Relaxed structures from a DFT study of interstitial C near the interface of SiO2 on the polar faces of 4H-SiC (model 3)

They can include metastable forms and reference structures, such as a clean host or a free molecule. Learned potentials proposed many of the starting structures, and made any amorphous part.

A periodic cell (C92H8O62Si119), relaxed in r2SCAN:
281
Lattice="11.0972 0 0 -0.4268 11.089 0 -0.2774 0.1456 26.3739" pbc="T T T"
C 4.137 4.518 0.624
C 3.328 7.513 0.557
C 0.344 8.172 0.649
C 0.063 0.101 0.709
C 8.054 0.837 0.68
C 5.043 1.562 0.727
C 10.151 3.063 0.749
C 7.141 3.792 0.711
C 5.539 9.701 0.701
C 1.99 2.242 0.811
C 1.168 5.268 0.753
C 9.276 5.988 0.819
C 6.334 6.751 0.778
C 2.441 10.457 0.828
C 8.494 8.991 0.852
Si 9.787 1.312 1.275
Si 6.754 2.052 1.335
Si 3.744 2.788 1.284
Si 5.867 5.025 1.324
Si 2.892 5.773 1.263
Si 5.053 7.988 1.305
Si 2.063 8.691 1.305
Si 10.118 9.507 1.35
Si 4.223 10.921 1.299
Si 0.742 3.543 1.371
Si 8.849 4.27 1.358
Si -0.134 6.454 1.376
Si 8.045 7.297 1.369
Si 7.246 10.185 1.354
Si 1.639 0.573 1.628
C 9.749 1.3 3.202
C 6.74 2.045 3.22
C 3.741 2.788 3.196
C 8.865 4.255 3.243
C 5.87 5.005 3.211
C 2.901 5.758 3.176
C -0.089 6.491 3.245
C 5.026 7.969 3.201
C 2.046 8.684 3.208
C 10.203 9.443 3.249
C 4.181 10.915 3.209
C 0.76 3.531 3.253
C 8.021 7.218 3.264
C 7.174 10.2 3.251
C 1.627 0.566 3.413
Si 5.455 3.281 3.84
Si 2.475 4.03 3.843
Si 4.6 6.244 3.837
Si 3.754 9.19 3.849
Si 6.318 0.318 3.862
Si 3.358 1.07 3.897
Si 0.324 1.816 3.915
Si 8.454 2.526 3.852
Si 10.573 4.761 3.875
Si 7.586 5.497 3.862
Si 1.624 6.97 3.858
Si 9.725 7.722 3.876
Si 6.744 8.461 3.855
Si 0.78 9.903 3.926
Si 8.889 10.671 3.864
C 8.452 2.524 5.749
C 5.457 3.273 5.737
C 2.476 4.021 5.744
C 4.6 6.235 5.735
C 3.746 9.189 5.749
C 6.311 0.312 5.755
C 3.34 1.063 5.78
C 0.335 1.805 5.793
C 10.584 4.761 5.765
C 7.589 5.487 5.755
C 1.624 6.971 5.755
C 9.734 7.716 5.77
C 6.733 8.447 5.751
C 0.776 9.916 5.807
C 8.889 10.662 5.763
Si 1.624 0.567 6.409
Si 9.729 1.297 6.392
Si 6.737 2.036 6.365
Si 3.755 2.79 6.38
Si 0.771 3.532 6.394
Si 8.875 4.257 6.371
Si 5.878 5 6.364
Si 2.9 5.742 6.38
Si -0.082 6.487 6.392
Si 8.02 7.217 6.373
Si 5.026 7.955 6.373
Si 2.052 8.687 6.409
Si 10.16 9.431 6.414
Si 7.171 10.165 6.375
Si 4.183 10.909 6.388
C 6.734 2.029 8.246
C 5.874 4.996 8.248
C 1.617 0.564 8.305
C 9.731 1.289 8.269
C 3.746 2.783 8.261
C 0.774 3.524 8.283
C 8.886 4.257 8.251
C 2.894 5.737 8.271
C -0.077 6.488 8.283
C 8.029 7.215 8.258
C 5.022 7.947 8.263
C 2.047 8.687 8.3
C 10.161 9.431 8.307
C 7.173 10.153 8.264
C 4.174 10.902 8.271
Si 7.169 3.762 8.848
Si -0.094 0.067 8.941
Si 8.023 0.792 8.875
Si 5.016 1.545 8.883
Si 2.053 2.292 8.929
Si 10.16 3.011 8.887
Si 4.164 4.5 8.896
Si 1.191 5.25 8.919
Si 9.313 5.989 8.889
Si 6.321 6.724 8.873
Si 3.318 7.451 8.926
Si 8.458 8.926 8.926
Si 5.459 9.669 8.889
Si 2.47 10.411 8.925
Si 0.342 8.206 8.953
C 8.016 0.776 10.748
C 7.173 3.758 10.711
C 5.005 1.539 10.768
C 2.055 2.294 10.839
C 10.16 2.997 10.767
C 4.154 4.496 10.788
C 1.182 5.247 10.818
C 9.33 5.988 10.774
C 6.329 6.722 10.75
C 3.308 7.441 10.835
C 8.469 8.912 10.841
C 5.455 9.659 10.772
C 2.465 10.412 10.821
C -0.102 0.07 10.854
C 0.348 8.215 10.877
Si 6.733 2.025 11.3
Si 8.892 4.252 11.322
Si 5.886 4.99 11.31
Si 9.679 1.297 11.444
Si 0.749 3.521 11.426
Si 8.036 7.164 11.44
Si 5.035 7.929 11.388
Si 7.167 10.143 11.396
Si 4.181 10.894 11.403
Si 1.618 0.565 11.454
Si 3.772 2.785 11.478
Si 2.876 5.709 11.474
Si -0.077 6.482 11.477
Si 2.061 8.703 11.503
Si 10.161 9.443 11.528
C 6.726 1.997 13.112
C 8.918 4.26 13.145
C 5.868 4.991 13.126
C 1.619 0.594 13.339
C 0.719 3.524 13.309
C 5.04 7.891 13.255
C 7.152 10.112 13.271
C 4.2 10.881 13.289
C 9.626 1.304 13.374
C 2.865 5.684 13.424
C -0.055 6.49 13.402
C 8.041 7.114 13.363
C 2.092 8.726 13.442
C 3.804 2.786 13.46
C 10.166 9.465 13.494
Si 6.331 0.329 13.784
Si 4.631 6.151 13.826
Si 6.752 8.35 13.844
Si 3.375 1.026 13.934
Si 0.254 1.8 13.863
Si 8.295 2.659 13.874
Si 5.659 3.307 13.902
Si 10.521 4.762 13.91
Si 7.546 5.273 13.887
Si 2.403 3.922 14.048
Si 1.659 7.002 14.046
Si 9.723 7.688 14.028
Si 3.868 9.155 13.982
Si 8.787 10.661 14.014
Si 0.819 9.997 14.084
C 7.177 3.737 15.116
O 6.433 0.515 15.405
O 4.801 5.98 15.431
O 0.119 1.872 15.479
O 10.211 4.812 15.546
H 9.7 7.652 15.512
O 6.725 8.221 15.468
O 3.446 0.834 15.557
O 4.241 9.091 15.619
O 8.456 10.659 15.649
O 2.078 3.646 15.687
O 1.784 7.206 15.686
O 1.029 10.244 15.733
H 7.182 3.727 16.2
Si 1.053 2.65 16.538
Si 5.568 8.67 16.508
Si 7.095 11.055 16.463
Si 2.422 0.16 16.614
Si 4.685 5.971 17.022
Si 10.528 4.869 17.131
Si 1.862 6.766 17.242
O 6.303 9.889 17.295
O 1.743 1.448 17.357
O 7.871 1.165 17.468
O 0.058 3.434 17.544
O 5.377 4.606 17.527
O 0.569 5.906 17.504
O 3.164 5.869 17.505
O 5.274 7.42 17.506
O 2.74 10.509 17.83
O 9.349 5.425 18.099
O 1.835 7.838 18.456
Si 7.556 1.645 18.952
O 6.972 3.154 18.985
Si 5.608 4.022 19.016
O 10.503 7.644 19.447
Si 2.619 10.479 19.445
Si 9.615 6.267 19.49
O 4.398 3.105 19.572
O 6.504 0.657 19.705
O 8.958 1.607 19.761
Si 0.91 8.197 19.753
O 5.741 5.364 19.886
O 3.887 9.561 19.909
O 1.189 9.801 19.874
O 8.138 6.673 19.976
O 3.085 0.871 20.114
O 10.386 5.262 20.514
Si 6.699 6.399 20.649
O 5.954 7.832 20.681
Si 3.833 2.154 20.766
Si 4.812 8.908 21.072
O 1.34 7.608 21.219
Si 6.268 0.598 21.322
Si 9.031 1.698 21.362
O 5.041 1.578 21.685
O 2.903 3.035 21.747
O 9.377 3.191 21.793
O 5.564 10.164 21.791
Si 10.325 4.48 21.924
O 10.157 0.729 21.975
O 7.613 1.205 21.994
O 6.989 5.57 22.028
O 3.815 8.108 22.043
O 2.776 5.676 22.113
Si 2.484 7.257 22.314
O 0.679 4.113 22.501
Si 2.286 4.227 22.644
O 9.567 5.375 23.024
Si 8.033 5.827 23.224
O 8.104 7.409 23.289
O 9.182 9.658 23.313
Si 9.647 11.182 23.441
O 2.134 7.613 23.9
O 0.455 0.251 24.059
O 2.712 4.167 24.22
Si 8.399 8.623 24.254
O 9.053 0.724 24.508
O 7.523 5.203 24.612
O 4.289 8.977 24.643
O 6.339 0.188 24.701
O 7.426 2.582 24.668
O 5.25 3.925 24.677
O 4.181 6.32 24.741
O 6.923 8.974 24.773
H 0.354 8.936 24.918
Si 3.35 7.696 25.037
Si 3.94 4.751 25.127
Si 7.633 1.074 25.201
Si 6.765 3.922 25.245
O 9.664 8.036 25.232
Si 5.573 9.767 25.25
Si 0.906 0.548 25.566
C -0.272 8.436 25.654
O 1.424 2.103 25.752
O 1.813 10.668 25.764
H 4.766 1.695 26.003
H 9.904 3.249 26.025
H 0.827 5.387 26.029
H 9.009 6.094 26.105
H 6.107 6.89 26.058

A periodic cell (C92H8O62Si119, charge +2), relaxed in HSE06:
281
Lattice="11.0972 0 0 -0.4268 11.089 0 -0.2774 0.1456 26.3739" pbc="T T T"
C 4.115 4.552 0.62
C 3.284 7.54 0.581
C 0.008 0.103 0.739
C 8.002 0.881 0.68
C 5.006 1.604 0.727
C 1.932 2.229 0.728
C 10.121 3.073 0.733
C 7.132 3.859 0.672
C 1.152 5.273 0.745
C 5.483 9.737 0.685
C 9.291 6.027 0.791
C 6.3 6.785 0.77
C 0.35 8.219 0.802
C 8.467 8.998 0.788
C 2.394 10.466 0.821
Si 9.754 1.335 1.293
Si 6.707 2.121 1.335
Si 3.689 2.812 1.256
Si 0.72 3.55 1.345
Si 8.845 4.293 1.346
Si 5.828 5.042 1.327
Si 2.862 5.793 1.278
Si 4.999 8.011 1.309
Si 4.155 10.972 1.318
Si -0.098 6.499 1.384
Si 7.988 7.164 1.428
Si 2.047 8.711 1.389
Si 10.301 9.515 1.427
Si 7.125 10.29 1.358
Si 1.615 0.602 1.617
C 9.722 1.322 3.2
C 6.719 2.079 3.207
C 3.706 2.808 3.172
C 0.743 3.541 3.229
C 8.851 4.281 3.225
C 5.852 5.028 3.203
C 2.881 5.778 3.18
C 5.004 7.994 3.195
C 7.168 10.205 3.211
C 4.156 10.938 3.208
C -0.101 6.5 3.254
C 8.01 7.249 3.26
C 2.04 8.71 3.261
C 10.155 9.461 3.265
C 1.604 0.585 3.402
Si 5.421 3.301 3.837
Si 2.451 4.046 3.843
Si 4.577 6.262 3.844
Si 6.294 0.348 3.851
Si 3.332 1.095 3.902
Si 0.307 1.837 3.916
Si 8.434 2.553 3.854
Si 10.565 4.774 3.875
Si 7.566 5.499 3.869
Si 1.611 6.985 3.883
Si 9.728 7.726 3.897
Si 6.712 8.477 3.86
Si 3.739 9.215 3.878
Si 0.769 9.928 3.949
Si 8.872 10.702 3.878
C 6.305 0.323 5.734
C 8.439 2.541 5.738
C 5.441 3.286 5.724
C 2.463 4.032 5.736
C 7.579 5.503 5.744
C 4.589 6.25 5.73
C 6.724 8.462 5.739
C 3.327 1.075 5.775
C 0.322 1.817 5.786
C 10.575 4.77 5.757
C 1.614 6.983 5.763
C 9.724 7.727 5.769
C 3.741 9.206 5.759
C 0.758 9.931 5.811
C 8.87 10.676 5.757
Si 1.612 0.582 6.417
Si 9.717 1.313 6.394
Si 6.726 2.05 6.359
Si 3.741 2.803 6.382
Si 0.761 3.542 6.397
Si 8.869 4.269 6.371
Si 5.865 5.012 6.362
Si 2.89 5.751 6.385
Si -0.089 6.493 6.398
Si 8.011 7.23 6.377
Si 5.016 7.967 6.381
Si 2.043 8.699 6.418
Si 10.146 9.445 6.423
Si 7.16 10.179 6.38
Si 4.174 10.924 6.392
C 6.729 2.033 8.234
C 8.882 4.263 8.241
C 5.871 5.001 8.237
C 8.024 7.223 8.249
C 1.614 0.571 8.302
C 9.726 1.295 8.261
C 3.742 2.788 8.255
C 0.771 3.529 8.276
C 2.891 5.743 8.265
C -0.081 6.494 8.276
C 5.02 7.954 8.258
C 2.043 8.697 8.298
C 10.155 9.439 8.303
C 7.167 10.159 8.257
C 4.173 10.911 8.266
Si 7.166 3.765 8.84
Si 11.001 0.074 8.944
Si 8.02 0.798 8.873
Si 5.014 1.552 8.884
Si 2.051 2.298 8.93
Si 10.158 3.016 8.883
Si 4.161 4.504 8.892
Si 1.188 5.254 8.914
Si 9.31 5.994 8.882
Si 6.318 6.728 8.867
Si 3.315 7.457 8.923
Si 8.455 8.933 8.927
Si 5.456 9.676 8.89
Si 2.47 10.42 8.928
Si 0.34 8.213 8.952
C 8.02 0.773 10.742
C 7.178 3.753 10.698
C 6.333 6.721 10.735
C 5.01 1.538 10.764
C 2.061 2.295 10.834
C 10.164 2.993 10.757
C 4.157 4.495 10.776
C 1.184 5.245 10.803
C 9.334 5.987 10.757
C 3.311 7.441 10.823
C 8.474 8.912 10.833
C 5.46 9.659 10.768
C 2.474 10.416 10.821
C -0.095 0.073 10.851
C 0.353 8.216 10.865
Si 6.738 2.021 11.296
Si 8.897 4.25 11.307
Si 5.891 4.988 11.291
Si 9.683 1.296 11.443
Si 0.752 3.52 11.416
Si 8.042 7.162 11.425
Si 5.039 7.925 11.376
Si 7.172 10.141 11.393
Si 4.193 10.894 11.411
Si 1.626 0.566 11.455
Si 3.778 2.784 11.475
Si 2.878 5.707 11.458
Si -0.073 6.482 11.461
Si 2.068 8.704 11.496
Si 10.171 9.443 11.521
C 6.736 1.986 13.108
C 8.93 4.254 13.126
C 5.88 4.985 13.101
C 5.049 7.878 13.241
C 1.636 0.593 13.343
C 0.727 3.518 13.295
C 8.055 7.102 13.336
C 7.165 10.1 13.268
C 4.223 10.874 13.303
C 9.632 1.297 13.376
C 2.869 5.677 13.397
C -0.045 6.486 13.378
C 2.107 8.723 13.429
C 3.821 2.783 13.451
C 10.19 9.459 13.478
Si 6.36 0.322 13.806
Si 4.635 6.134 13.8
Si 6.765 8.331 13.819
Si 3.395 1.023 13.937
Si 0.263 1.797 13.858
Si 8.304 2.658 13.86
Si 5.672 3.306 13.883
Si 10.533 4.76 13.888
Si 7.558 5.268 13.86
Si 2.413 3.916 14.025
Si 1.666 6.996 14.016
Si 9.734 7.682 14.004
Si 3.884 9.139 13.973
Si 8.807 10.641 14
Si 0.843 9.994 14.084
C 7.187 3.742 15.09
O 6.525 0.511 15.432
O 4.779 5.916 15.403
O 6.742 8.157 15.438
O 0.132 1.876 15.473
O 10.232 4.818 15.526
H 9.704 7.645 15.485
O 3.484 0.831 15.564
O 4.261 9.041 15.612
O 8.502 10.578 15.637
O 2.097 3.641 15.663
O 1.783 7.196 15.657
O 1.082 10.237 15.738
H 7.188 3.735 16.173
Si 1.077 2.654 16.518
Si 5.587 8.585 16.477
Si 7.158 10.959 16.471
Si 2.459 0.164 16.618
Si 4.648 5.888 16.985
Si 10.548 4.881 17.103
Si 1.857 6.78 17.21
O 1.765 1.452 17.344
O 6.322 9.801 17.273
O 0.103 3.463 17.526
O 5.216 4.446 17.474
O 3.135 5.865 17.495
O 0.541 5.963 17.504
O 5.296 7.319 17.467
O 8.031 0.959 17.574
O 2.783 10.55 17.881
O 9.358 5.422 18.078
O 1.866 7.866 18.422
O 6.889 2.98 18.847
Si 5.574 3.903 18.944
Si 7.636 1.564 18.979
Si 9.647 6.301 19.432
O 10.529 7.683 19.429
Si 2.63 10.537 19.484
O 5.831 5.295 19.694
Si 0.949 8.191 19.722
O 6.668 0.518 19.809
O 4.457 3.06 19.757
O 8.958 1.787 19.892
O 8.166 6.718 19.928
O 1.258 9.781 19.918
O 4 9.771 20.082
O 2.99 0.914 20.162
O 10.407 5.316 20.483
Si 6.723 6.322 20.501
O 5.896 7.737 20.541
Si 3.81 2.098 20.882
Si 4.835 8.806 21.043
O 1.406 7.572 21.169
Si 6.372 0.561 21.382
Si 9.01 1.95 21.485
O 4.985 1.277 21.728
O 2.905 2.994 21.889
O 9.255 3.458 21.939
O 6.96 5.485 21.887
O 5.98 9.915 21.923
Si 10.279 4.714 21.964
O 7.597 1.325 22.089
O 2.823 5.664 22.123
O 3.856 8.098 22.074
O 10.168 1.079 22.185
Si 2.489 7.238 22.312
O 0.626 4.282 22.558
Si 2.254 4.255 22.689
O 8.596 9.936 22.741
O 9.49 5.801 22.897
O 7.554 7.618 22.88
Si 7.233 9.156 23.036
Si 7.895 6.034 23.076
Si 9.428 11.178 23.404
O 2.073 7.606 23.868
O -0.249 10.992 24.151
O 2.683 4.232 24.266
O 7.493 5.372 24.5
O 6.566 9.229 24.491
O 8.854 0.57 24.568
O 5.255 4.055 24.646
O 7.466 2.694 24.668
O 4.008 9.157 24.677
O 6.108 0.412 24.76
O 4.139 6.427 24.771
O 9.143 8.502 24.992
Si 3.925 4.84 25.131
Si 3.223 7.76 25.057
Si 7.509 1.176 25.217
Si 6.779 4.062 25.188
Si 5.291 9.967 25.226
Si 0.793 0.423 25.556
O 1.328 1.995 25.701
O 1.721 10.592 25.784
C 8.607 8.858 25.939
H 4.722 1.74 26.006
H 9.874 3.245 26.011
H 0.824 5.41 26.022
H 9.009 6.153 26.072
H 6.082 6.922 26.05
H 0.128 8.374 26.083

A periodic cell (C92H8O62Si119, charge +1, net moment 1 μB), relaxed in HSE06:
281
Lattice="11.0972 0 0 -0.4268 11.089 0 -0.2774 0.1456 26.3739" pbc="T T T"
C 4.131 4.494 0.625
C 3.331 7.498 0.554
C 0.047 0.085 0.73
C 8.042 0.82 0.695
C 5.031 1.548 0.737
C 7.141 3.783 0.71
C 0.312 8.242 0.702
C 5.518 9.697 0.732
C 1.975 2.213 0.795
C 10.144 3.049 0.753
C 1.171 5.25 0.752
C 9.286 5.998 0.802
C 6.323 6.733 0.786
C 2.413 10.431 0.826
C 8.463 8.978 1.066
Si 9.777 1.301 1.297
Si 6.739 2.048 1.347
Si 3.728 2.769 1.291
Si 5.853 5 1.33
Si 2.897 5.754 1.269
Si 5.042 7.975 1.327
Si 2.075 8.663 1.334
Si 4.194 10.915 1.32
Si 0.739 3.52 1.376
Si 8.848 4.259 1.357
Si -0.117 6.421 1.392
Si 8.015 7.224 1.417
Si 10.175 9.502 1.413
Si 7.177 10.224 1.424
Si 1.629 0.561 1.64
C 9.739 1.296 3.213
C 6.731 2.041 3.226
C 3.728 2.779 3.198
C 8.86 4.255 3.238
C 5.862 4.995 3.214
C 2.896 5.75 3.177
C -0.092 6.492 3.246
C 5.018 7.962 3.213
C 2.039 8.675 3.222
C 4.166 10.909 3.221
C 0.754 3.523 3.252
C 8.013 7.209 3.287
C 10.181 9.448 3.286
C 7.162 10.198 3.29
C 1.617 0.558 3.422
Si 5.441 3.273 3.849
Si 4.593 6.234 3.849
Si 6.297 0.323 3.885
Si 3.346 1.066 3.912
Si 0.316 1.811 3.927
Si 8.445 2.524 3.861
Si 2.468 4.022 3.851
Si 10.568 4.751 3.88
Si 7.575 5.48 3.878
Si 1.625 6.962 3.873
Si 9.72 7.719 3.899
Si 6.728 8.453 3.88
Si 3.746 9.186 3.868
Si 0.775 9.901 3.948
Si 8.881 10.677 3.9
C 5.449 3.27 5.737
C 2.469 4.018 5.743
C 4.593 6.231 5.738
C 6.301 0.311 5.765
C 3.332 1.06 5.786
C 0.327 1.803 5.797
C 8.445 2.524 5.75
C 10.579 4.76 5.762
C 7.581 5.482 5.759
C 1.618 6.967 5.758
C 9.728 7.712 5.777
C 6.726 8.443 5.761
C 3.74 9.186 5.757
C 0.769 9.912 5.816
C 8.879 10.662 5.78
Si 1.616 0.565 6.42
Si 9.721 1.298 6.403
Si 6.729 2.037 6.372
Si 3.747 2.788 6.386
Si 0.766 3.53 6.399
Si 8.87 4.255 6.377
Si 5.869 4.996 6.37
Si 2.894 5.737 6.387
Si -0.087 6.483 6.401
Si 8.014 7.213 6.384
Si 5.017 7.95 6.384
Si 2.046 8.683 6.42
Si 10.153 9.429 6.428
Si 7.162 10.164 6.39
Si 4.173 10.907 6.4
C 6.729 2.029 8.245
C 8.882 4.257 8.248
C 5.868 4.995 8.246
C 1.611 0.563 8.306
C 9.725 1.29 8.27
C 3.74 2.782 8.259
C 0.769 3.524 8.28
C 2.888 5.736 8.269
C -0.081 6.488 8.281
C 8.024 7.214 8.258
C 5.015 7.946 8.264
C 2.042 8.686 8.302
C 10.155 9.43 8.31
C 7.166 10.152 8.267
C 4.168 10.901 8.273
Si 7.164 3.762 8.846
Si 10.997 0.068 8.945
Si 8.018 0.792 8.876
Si 5.01 1.546 8.884
Si 2.048 2.292 8.931
Si 10.156 3.012 8.888
Si 4.158 4.499 8.897
Si 1.186 5.249 8.92
Si 9.309 5.989 8.889
Si 6.316 6.724 8.873
Si 3.313 7.45 8.929
Si 8.453 8.926 8.931
Si 5.453 9.669 8.892
Si 2.464 10.412 8.929
Si 0.338 8.206 8.957
C 8.012 0.777 10.742
C 7.171 3.76 10.702
C 6.326 6.724 10.742
C -0.106 0.073 10.85
C 5.001 1.542 10.762
C 2.052 2.297 10.833
C 10.157 2.998 10.76
C 4.149 4.498 10.781
C 1.178 5.249 10.81
C 9.328 5.991 10.766
C 3.304 7.443 10.829
C 8.465 8.912 10.836
C 5.451 9.661 10.768
C 2.462 10.415 10.818
C 0.345 8.218 10.871
Si 6.729 2.027 11.29
Si 8.89 4.254 11.313
Si 5.882 4.993 11.298
Si 1.614 0.569 11.448
Si 9.675 1.3 11.44
Si 0.745 3.525 11.419
Si 8.032 7.165 11.434
Si 5.031 7.931 11.381
Si 7.163 10.145 11.391
Si 4.18 10.898 11.401
Si 3.769 2.788 11.476
Si 2.872 5.711 11.47
Si -0.08 6.485 11.47
Si 2.059 8.706 11.5
Si 10.158 9.445 11.523
C 6.723 2.001 13.097
C 8.918 4.264 13.13
C 5.864 4.996 13.108
C 5.038 7.895 13.243
C 1.617 0.601 13.329
C 0.716 3.53 13.296
C 8.039 7.112 13.349
C 7.151 10.114 13.26
C 4.201 10.887 13.283
C 9.619 1.31 13.364
C 3.806 2.792 13.449
C 2.862 5.688 13.412
C -0.056 6.497 13.387
C 2.093 8.733 13.431
C 10.167 9.469 13.477
Si 6.336 0.335 13.778
Si 0.249 1.808 13.85
Si 4.629 6.155 13.812
Si 6.752 8.352 13.827
Si 3.373 1.032 13.923
Si 8.29 2.666 13.856
Si 5.658 3.313 13.882
Si 10.52 4.77 13.896
Si 7.543 5.275 13.867
Si 2.4 3.926 14.033
Si 1.656 7.009 14.034
Si 9.72 7.692 14.011
Si 3.871 9.161 13.969
Si 8.787 10.664 13.999
Si 0.819 10.005 14.072
C 7.172 3.744 15.09
O 6.463 0.535 15.396
O 4.803 5.982 15.414
O 6.731 8.222 15.448
O 3.44 0.841 15.544
O 0.111 1.887 15.461
O 10.213 4.834 15.53
H 9.694 7.661 15.492
O 4.253 9.099 15.6
O 8.469 10.653 15.631
O 2.074 3.651 15.665
O 1.775 7.216 15.671
O 1.026 10.257 15.716
H 7.172 3.738 16.172
Si 1.047 2.664 16.517
Si 5.578 8.677 16.484
Si 7.118 11.054 16.451
Si 2.412 0.175 16.597
Si 4.683 5.988 17.001
Si 10.533 4.89 17.112
Si 1.861 6.785 17.227
O 1.733 1.462 17.335
O 6.315 9.892 17.271
O 7.923 1.142 17.473
O 0.058 3.455 17.521
O 5.37 4.629 17.523
O 0.571 5.925 17.498
O 3.164 5.895 17.485
O 5.279 7.431 17.483
O 2.724 10.53 17.821
O 9.358 5.453 18.082
O 1.84 7.854 18.444
Si 7.585 1.662 18.935
O 6.967 3.152 18.931
Si 5.618 4.034 18.997
Si 2.619 10.506 19.432
Si 9.636 6.293 19.466
O 10.521 7.668 19.452
O 4.409 3.133 19.577
O 6.547 0.672 19.701
Si 0.93 8.214 19.744
O 8.969 1.688 19.776
O 5.79 5.361 19.884
O 3.896 9.601 19.902
O 1.204 9.814 19.88
O 8.166 6.701 19.97
O 3.084 0.897 20.099
O 10.406 5.282 20.485
Si 6.72 6.431 20.619
O 5.968 7.858 20.637
Si 3.838 2.17 20.752
Si 4.834 8.937 21.039
O 1.375 7.621 21.21
Si 6.288 0.62 21.306
Si 9.022 1.789 21.374
O 5.047 1.582 21.663
O 2.903 3.044 21.741
O 9.332 3.287 21.826
O 5.596 10.18 21.772
Si 10.332 4.544 21.909
O 10.181 0.873 22.017
O 7.621 1.24 21.997
O 7 5.654 22.03
O 3.853 8.124 22.021
O 2.8 5.686 22.12
Si 2.527 7.272 22.288
O 0.679 4.156 22.497
Si 2.291 4.237 22.63
O 9.596 5.502 22.983
O 9.08 9.7 23.104
Si 8.041 5.841 23.227
Si 9.62 11.191 23.402
O 8.032 7.412 23.461
O 2.2 7.626 23.889
O 0.405 0.136 24.088
O 2.716 4.158 24.211
Si 8.406 8.735 24.18
O 9.031 0.629 24.536
O 7.567 5.133 24.585
O 6.297 0.202 24.722
O 7.452 2.551 24.687
O 5.259 3.893 24.685
O 4.416 8.9 24.651
O 4.207 6.283 24.758
Si 3.404 7.669 25.033
H 0.446 7.856 24.965
O 7.094 9.147 24.996
Si 3.944 4.717 25.124
Si 7.622 1.046 25.212
Si 6.775 3.891 25.239
O 9.654 8.491 25.28
Si 5.6 9.787 25.298
Si 0.879 0.488 25.574
C -0.26 8.233 25.709
O 1.413 2.039 25.761
O 1.781 10.607 25.787
H 4.754 1.678 26.014
H 9.897 3.224 26.03
H 0.836 5.352 26.03
H 8.986 6.113 26.085
H 6.103 6.874 26.067
